Simulation summary

When Ca2LaTaO6 in C2/m, #12 is calculated with DD-r2SCANH+SOC, the calculated bandgap energy is 5.95 eV.